α-NbO2, shear strain of +3.6% between the [001] and [110] directions | MACE-MPA-0 (machine-learned potential) | lowest optical phonon at the zone centre (negative if imaginary): 67.43 cm⁻¹
SnSi2 (Pmna), +3% uniaxial strain along [010], other dimensions held | GFN1-xTB (tight binding) | energy relative to the unstrained cell: 8.334 meV/atom | uniaxial stress, positive in tension: 3.376 GPa
ordered MgGeP1.5As0.5 (Amm2, No. 38), P1 ordered phase, 50% dissimilar pairs | SOGGA (remark: doubtful: it includes the strain energy of another functional's geometry) | energy relative to the C2 order: 120.9 meV/atom
Ge2PtTi6 (P-62m, No. 189) | HSE06 (remark: without LO-TO splitting) | highest zone-center phonon: 317 cm-1